Computed values

Crystal & System & Method & Shortest H-Cu distance [Å] & Bader charge of the H solute [e] & Expansion normal to the boundary, relative to the clean one [Å] \\
\hline
H at the Σ13 (431)[-111] symmetric tilt grain boundary in fcc Cu & interstitial, 1.02 solute atoms per nm² & r2SCAN & 1.73 & -0.27 & 0.03 \\